Ta4N5 (space group I4/m, #87), Os diffusing interstitially; DFT-r2SCAN; Bader charge of Os in the lowest-energy configuration: 0.91 e; magnetic moment of Os in the lowest-energy state: 0 μB; relaxation volume in the lowest-energy state: 6.1 Å^3; closest Os-N contact in the lowest-energy structure: 2.18 Å